{"formula": "tetragonal Pu3Al", "sg": "P4mm, no. 99", "case": "+3.6% biaxial strain in the (001) plane, other dimensions held", "xc": "PET-OMat-S (machine-learned potential)", "remark": "doubtful", "E(ε) − E(0) [meV per atom]": -41.98, "mean in-plane stress σ∥ (positive = tensile) [GPa]": 0.584}
{"formula": "rhombohedral ScNiO3", "sg": "R3c, no. 161", "xc": "DFT-PBEsol", "cell volume per atom [Å³/atom]": 10.0}
{"formula": "rhombohedral Ru5Pt2Ni", "sg": "R-3m, no. 166", "xc": "MACE-MPA-0 (machine-learned potential)", "remark": "without LO-TO splitting", "highest phonon wavenumber at q = 0 (without LO–TO splitting) [cm⁻¹]": 311}
{"formula": "monoclinic Al4N3P", "sg": "Cm, no. 8", "xc": "DFT (LDA)", "electron band mass [m0]": 0.28}
{"formula": "cubic WRu", "sg": "Pm-3m, no. 221", "xc": "HISS", "calculated band gap Eg [eV]": 0.00, "measured": "WRu (phase not stated): band gap = 0 eV (a metal, no gap)"}
{"formula": "trigonal Cu2Ga2Sn", "sg": "P-3m1, no. 164", "xc": "DFT-PBEsol", "remark": "without LO-TO splitting", "highest phonon wavenumber at q = 0 (without LO–TO splitting) [cm⁻¹]": 176}
{"formula": "tetragonal Cd4Bi2O", "sg": "I4/mmm, no. 139", "xc": "DFT (LDA)", "calculated band gap Eg [eV]": 0.00}
{"formula": "trigonal RuIr", "sg": "P-3m1, no. 164", "case": "-3% biaxial strain in the (0001) plane, other dimensions held", "xc": "DFT-r2SCAN", "mean NN distance [Å]": 2.610, "shortest center-to-vertex distance in the Ir coordination polyhedron [Å]": 2.642, "maximum first-shell Ir–neighbour separation r_max [Å]": 2.734}
{"formula": "cubic MnCo7", "sg": "Fm-3m, no. 225", "xc": "DFT-r2SCAN", "remark": "doubtful", "cell volume per atom [Å³/atom]": 11.2}
{"formula": "B19 VPt", "sg": "Pmma, no. 51", "case": "+3.6% uniaxial strain along [100]", "xc": "DFT (LDA)", "remark": "doubtful: the average over energy may be far from the value at the Fermi level itself, and can even change the other way", "DOS within ~0.2 eV of EF [states/eV per atom]": 1.028}
{"formula": "monoclinic Cu2In3Sn2", "sg": "C2/m, no. 12", "xc": "HSE12", "DOS within ~0.2 eV of EF [states/eV per atom]": 0.309}
{"formula": "Na6AsPS8", "sg": "Pm", "xc": "vdW-DF-cx", "remark": "doubtful", "electron band mass [m0]": 1.98}